Relaxed structures from a DFT study of Cl on Te's site next to Na on Cd's site in CdTe (F-43m)

They can include metastable forms, forms that only their symmetry keeps from distorting, and reference structures, such as a clean host or a free molecule. Many lattices were held, and may come from another functional. Learned potentials proposed many of the starting structures, and made any amorphous part.

A supercell with the defect (107 Cd, 1 Cl, 1 Na and 107 Te atoms), relaxed in r2SCAN:
216
Lattice="0 0 19.6721 0 19.6724 0 -19.6724 0 0" pbc="T T T"
Cd -16.415 3.249 0.017
Cd -9.849 3.284 0.001
Cd -13.123 6.554 0.003
Cd -6.563 6.569 0.001
Cd -16.387 9.841 0.004
Cd -9.832 9.845 0.004
Cd -3.265 9.846 0.013
Cd -13.12 13.108 0.004
Cd -6.526 13.138 0.017
Cd -13.124 19.659 0.012
Cd -19.579 13.105 0.051
Cd -16.383 16.301 0.053
Cl -1.908 18.302 1.367
Te -11.477 1.638 1.637
Te -4.947 1.668 1.593
Te -14.768 4.906 1.637
Te -8.203 4.924 1.634
Te -1.636 4.934 1.643
Te -18.031 8.202 1.643
Te -11.477 8.198 1.637
Te -4.917 8.198 1.637
Te -14.758 11.479 1.647
Te -8.184 11.49 1.636
Te -1.636 11.486 1.641
Te -11.481 14.752 1.643
Te -14.764 18.03 1.642
Te -8.213 18.03 1.643
Te -18.045 1.591 1.679
Te -18.071 14.792 1.679
Te -4.868 14.769 1.678
Na -0.359 16.75 2.919
Cd -16.427 13.147 3.249
Cd -9.851 0.002 3.288
Cd -3.402 0.121 3.332
Cd -13.109 3.286 3.275
Cd -6.576 3.296 3.285
Cd -0.006 3.287 3.272
Cd -16.395 6.559 3.28
Cd -9.842 6.563 3.28
Cd -3.282 6.572 3.288
Cd -13.119 9.84 3.278
Cd -6.566 9.83 3.275
Cd -19.669 9.854 3.282
Cd -9.837 13.116 3.279
Cd -13.133 16.39 3.282
Cd -6.566 16.399 3.272
Cd -3.226 13.106 3.37
Cd -16.384 19.619 3.37
Te -8.187 1.628 4.917
Te -1.599 1.592 4.907
Te -14.737 1.654 4.922
Te -18.034 4.911 4.917
Te -11.47 4.917 4.92
Te -4.908 4.907 4.917
Te -14.754 8.195 4.919
Te -8.196 8.191 4.92
Te -1.635 8.202 4.92
Te -18.031 11.485 4.92
Te -11.474 11.475 4.919
Te -4.933 11.459 4.921
Te -14.764 14.751 4.92
Te -8.19 14.755 4.917
Te -1.599 14.793 4.879
Te -18.072 17.992 4.878
Te -11.481 18.029 4.92
Te -4.871 17.991 4.908
Cd -3.26 3.25 6.537
Cd -0.03 13.148 6.524
Cd -16.428 16.423 6.523
Cd -6.528 19.654 6.537
Cd -16.389 3.275 6.561
Cd -9.832 3.272 6.556
Cd -13.115 6.558 6.557
Cd -6.551 6.553 6.556
Cd 0.002 6.559 6.556
Cd -16.4 9.845 6.551
Cd -9.836 9.836 6.557
Cd -3.274 9.842 6.563
Cd -13.124 13.121 6.551
Cd -6.553 13.111 6.561
Cd -3.224 16.301 6.568
Cd -9.838 16.392 6.556
Cd -19.578 19.618 6.567
Cd -13.12 19.668 6.564
Te -11.474 1.638 8.196
Te -4.908 1.629 8.188
Te -18.029 1.654 8.214
Te -14.752 4.919 8.198
Te -8.194 4.916 8.194
Te -1.641 4.907 8.184
Te -18.032 8.195 8.197
Te -11.474 8.196 8.197
Te -4.917 8.195 8.196
Te -14.754 11.475 8.197
Te -8.198 11.474 8.198
Te -1.632 11.479 8.193
Te -18.031 14.751 8.186
Te -11.474 14.753 8.197
Te -4.933 14.75 8.214
Te -14.758 18.025 8.192
Te -8.186 18.035 8.184
Te -1.636 18.031 8.187
Cd -13.115 3.278 9.835
Cd -6.552 3.273 9.825
Cd -0.003 3.286 9.842
Cd -16.394 6.558 9.836
Cd -9.835 6.557 9.834
Cd -3.275 6.555 9.828
Cd -13.117 9.838 9.834
Cd -6.556 9.836 9.836
Cd -0.001 9.84 9.832
Cd -16.4 13.121 9.827
Cd -9.836 13.115 9.836
Cd -3.274 13.108 9.831
Cd -19.669 16.39 9.818
Cd -13.119 16.394 9.832
Cd -6.565 16.396 9.842
Cd -16.387 19.668 9.831
Cd -9.833 19.668 9.828
Cd -3.266 19.659 9.827
Te -14.754 1.638 11.477
Te -8.198 1.641 11.468
Te -1.641 1.638 11.474
Te -18.031 4.917 11.481
Te -11.476 4.918 11.475
Te -4.92 4.919 11.468
Te -14.753 8.196 11.476
Te -8.197 8.197 11.475
Te -1.642 8.199 11.474
Te -18.032 11.475 11.477
Te -11.474 11.475 11.476
Te -4.917 11.475 11.477
Te -14.754 14.753 11.477
Te -8.196 14.752 11.481
Te -1.635 14.752 11.47
Te -18.031 18.029 11.47
Te -11.477 18.035 11.474
Te -4.917 18.034 11.474
Cd -19.663 0.002 13.101
Cd -6.563 -0.001 13.102
Cd -16.394 3.272 13.119
Cd -9.84 3.277 13.111
Cd -3.278 3.284 13.102
Cd -13.116 6.557 13.115
Cd -6.556 6.561 13.111
Cd 0.002 6.563 13.109
Cd -16.394 9.836 13.114
Cd -9.836 9.837 13.115
Cd -3.275 9.845 13.118
Cd -13.115 13.115 13.114
Cd -6.551 13.116 13.119
Cd 0.001 13.116 13.113
Cd -16.395 16.392 13.113
Cd -9.842 16.392 13.109
Cd -3.281 16.384 13.101
Cd -13.123 19.668 13.117
Te -4.93 1.651 14.738
Te -8.201 4.923 14.749
Te -1.644 4.924 14.748
Te -8.202 18.038 14.749
Te -1.636 18.03 14.739
Te -18.033 1.629 14.764
Te -11.482 1.641 14.753
Te -14.757 4.916 14.756
Te -18.031 8.191 14.754
Te -11.476 8.197 14.754
Te -4.92 8.204 14.753
Te -14.752 11.473 14.752
Te -8.194 11.478 14.756
Te -1.642 11.49 14.766
Te -18.034 14.755 14.76
Te -11.469 14.752 14.755
Te -4.907 14.755 14.764
Te -14.767 18.035 14.765
Cd -3.282 0.003 16.34
Cd -9.849 -0.001 16.388
Cd -19.665 3.296 16.376
Cd -13.126 3.273 16.398
Cd -6.565 3.286 16.386
Cd -16.394 6.553 16.399
Cd -9.839 6.561 16.394
Cd -3.278 6.569 16.388
Cd -13.115 9.836 16.394
Cd -6.552 9.847 16.398
Cd -0.004 9.83 16.385
Cd -16.39 13.111 16.397
Cd -9.832 13.115 16.399
Cd -3.261 13.138 16.424
Cd -13.109 16.396 16.385
Cd -6.574 16.386 16.377
Cd -0.006 16.399 16.385
Cd -16.415 19.654 16.422
Te -14.763 1.63 18.042
Te -8.212 1.651 18.021
Te -1.684 1.666 18.005
Te -18.033 4.908 18.043
Te -11.482 4.919 18.031
Te -4.93 4.933 18.021
Te -14.754 8.195 18.033
Te -8.197 8.203 18.031
Te -1.641 8.198 18.034
Te -18.029 11.457 18.017
Te -11.473 11.475 18.033
Te -4.908 11.484 18.042
Te -14.736 14.75 18.017
Te -8.187 14.755 18.043
Te -11.477 18.034 18.034
Te -4.945 18.078 18.005
Te -1.6 14.768 18.083
Te -18.043 17.992 18.08
Cd -19.624 0.114 19.555
Cd -3.389 16.355 19.561
Cd -6.612 0.002 19.668
Cd -3.28 3.332 19.669
Cd -19.662 6.572 19.669
Cd -9.851 16.384 19.67

A supercell with the defect (107 Cd, 1 Na and 108 Te atoms, charge -1), relaxed in r2SCAN:
216
Lattice="0 0 19.6721 0 19.6724 0 -19.6724 0 0" pbc="T T T"
Cd -6.557 0 0.005
Cd -9.847 3.269 0.009
Cd -3.277 3.28 -0.002
Cd -13.125 6.547 0.009
Cd -0.001 6.556 -0.002
Cd -16.394 9.836 0.005
Cd -19.663 13.126 0.009
Cd -3.268 16.403 0.009
Te -11.489 1.642 1.636
Te -4.913 1.637 1.642
Te -18.093 1.699 1.581
Te -14.752 4.904 1.636
Te -8.194 4.917 1.637
Te -1.671 4.949 1.635
Te -18.03 8.191 1.642
Te -11.476 8.199 1.637
Te -4.926 8.205 1.633
Te -14.757 11.48 1.642
Te -8.187 11.466 1.633
Te -1.638 11.473 1.637
Te -11.443 14.721 1.634
Te -18.035 14.769 1.635
Te -4.92 14.755 1.637
Te -14.69 17.971 1.575
Te -8.202 18.035 1.642
Te -1.625 18.031 1.636
Cd -0.009 3.288 3.233
Cd -13.105 16.384 3.232
Cd -9.862 0 3.278
Cd -3.253 0 3.279
Cd -13.103 3.291 3.319
Cd -6.557 3.274 3.279
Cd -16.394 6.531 3.279
Cd -9.819 6.575 3.273
Cd -3.296 6.574 3.284
Cd -19.668 9.836 3.279
Cd -13.12 9.837 3.279
Cd -6.557 9.836 3.279
Cd -16.394 13.141 3.278
Cd -9.818 13.097 3.284
Cd -3.295 13.099 3.274
Cd -6.558 16.398 3.279
Cd -0.011 16.384 3.318
Na -16.386 19.667 3.293
Te -8.202 1.636 4.915
Te -1.625 1.643 4.92
Te -18.037 4.903 4.921
Te -4.92 4.917 4.921
Te -11.443 4.95 4.923
Te -14.757 8.192 4.915
Te -8.188 8.205 4.925
Te -1.639 8.199 4.921
Te -18.03 11.48 4.915
Te -11.476 11.473 4.921
Te -4.926 11.468 4.925
Te -1.67 14.723 4.922
Te -14.751 14.769 4.919
Te -8.195 14.755 4.921
Te -11.49 18.029 4.919
Te -4.913 18.036 4.915
Te -14.686 1.708 4.983
Te -18.099 17.967 4.981
Cd -3.268 3.27 6.548
Cd -19.663 6.547 6.548
Cd -13.125 13.126 6.547
Cd -9.848 16.403 6.547
Cd -13.104 0.043 6.565
Cd -6.558 0 6.552
Cd -16.351 3.289 6.566
Cd -9.837 3.28 6.558
Cd -13.114 6.557 6.558
Cd -6.556 6.556 6.56
Cd -16.394 9.836 6.552
Cd -9.838 9.838 6.56
Cd -3.277 9.835 6.56
Cd -6.559 13.117 6.56
Cd -0.002 13.116 6.558
Cd -16.437 16.384 6.565
Cd -3.278 16.392 6.558
Cd -0.01 19.63 6.564
Te -18.036 1.642 8.181
Te -11.444 1.644 8.227
Te -4.92 1.642 8.196
Te -14.749 4.949 8.227
Te -8.194 4.921 8.2
Te -1.639 4.917 8.196
Te -18.036 8.199 8.196
Te -11.472 8.2 8.2
Te -4.918 8.197 8.2
Te -14.752 11.474 8.195
Te -8.197 11.476 8.2
Te -1.643 11.473 8.2
Te -18.038 14.723 8.227
Te -11.476 14.755 8.195
Te -4.921 14.751 8.2
Te -14.752 18.031 8.18
Te -8.195 18.03 8.195
Te -1.67 18.028 8.226
Cd -16.394 0 9.808
Cd -19.664 3.27 9.824
Cd -13.114 3.28 9.834
Cd -6.556 3.28 9.834
Cd -9.836 6.558 9.836
Cd -3.276 6.554 9.833
Cd -13.114 9.838 9.833
Cd -6.558 9.836 9.837
Cd -0.002 9.835 9.834
Cd -9.84 13.119 9.832
Cd -3.279 13.115 9.836
Cd -13.125 16.404 9.823
Cd -6.56 16.392 9.833
Cd -0.001 16.393 9.834
Cd -3.294 0.005 9.85
Cd -16.399 6.573 9.851
Cd -16.389 13.1 9.85
Cd -9.821 19.667 9.851
Te -14.757 1.636 11.469
Te -8.189 1.645 11.483
Te -1.638 1.641 11.477
Te -18.035 4.917 11.477
Te -11.473 4.921 11.478
Te -4.918 4.92 11.475
Te -14.748 8.204 11.483
Te -8.196 8.197 11.477
Te -1.641 8.196 11.475
Te -18.039 11.468 11.482
Te -11.473 11.476 11.475
Te -4.918 11.475 11.477
Te -14.752 14.755 11.476
Te -8.197 14.752 11.475
Te -1.642 14.751 11.478
Te -18.03 18.036 11.469
Te -11.477 18.03 11.476
Te -4.925 18.026 11.482
Cd -19.667 0 13.114
Cd -13.12 0 13.114
Cd -6.557 0 13.112
Cd -16.394 3.274 13.114
Cd -9.839 3.28 13.116
Cd -3.276 3.28 13.112
Cd -13.114 6.555 13.116
Cd -6.558 6.557 13.115
Cd -0.002 6.555 13.112
Cd -16.394 9.836 13.112
Cd -9.837 9.836 13.115
Cd -3.278 9.836 13.115
Cd -13.114 13.117 13.111
Cd -6.557 13.116 13.115
Cd -0.001 13.118 13.116
Cd -16.394 16.399 13.114
Cd -9.839 16.392 13.111
Cd -3.276 16.393 13.116
Te -4.926 1.645 14.745
Te -18.039 8.205 14.745
Te -14.748 11.466 14.744
Te -11.472 14.751 14.75
Te -8.187 18.026 14.744
Te -18.03 1.636 14.759
Te -11.477 1.641 14.752
Te -14.752 4.916 14.752
Te -8.197 4.919 14.755
Te -1.642 4.921 14.751
Te -11.473 8.196 14.754
Te -4.919 8.197 14.753
Te -8.195 11.474 14.753
Te -1.641 11.476 14.755
Te -18.035 14.756 14.752
Te -4.917 14.752 14.755
Te -14.757 18.036 14.759
Te -1.637 18.03 14.752
Cd -16.394 0 16.42
Cd -9.818 0.004 16.375
Cd -13.125 3.269 16.404
Cd -6.559 3.28 16.395
Cd -0.001 3.28 16.394
Cd -16.389 6.574 16.376
Cd -9.84 6.554 16.397
Cd -3.279 6.558 16.393
Cd -13.114 9.834 16.395
Cd -6.557 9.836 16.394
Cd -0.001 9.838 16.395
Cd -16.398 13.098 16.375
Cd -9.836 13.115 16.392
Cd -3.274 13.119 16.397
Cd -19.662 16.404 16.405
Cd -13.114 16.392 16.393
Cd -6.555 16.392 16.395
Cd -3.296 19.668 16.376
Te -14.752 1.642 18.048
Te -8.195 1.641 18.034
Te -1.67 1.643 18.002
Te -18.037 4.949 18.001
Te -11.477 4.917 18.034
Te -4.92 4.921 18.029
Te -14.752 8.198 18.034
Te -8.197 8.196 18.03
Te -1.642 8.199 18.029
Te -18.035 11.473 18.034
Te -11.472 11.472 18.029
Te -4.917 11.476 18.03
Te -14.749 14.722 18
Te -8.193 14.751 18.029
Te -1.638 14.755 18.034
Te -18.035 18.03 18.048
Te -11.443 18.028 18
Te -4.92 18.03 18.034
Cd -0.008 0.044 19.664
Cd -16.439 3.287 19.663
Cd -6.559 6.555 19.67
Cd -9.838 9.834 19.67
Cd -3.276 9.838 19.67
Cd -13.114 13.116 19.67
Cd -6.555 13.117 19.67
Cd -16.349 16.384 19.662
Cd -9.837 16.392 19.67
Cd -13.104 19.629 19.661
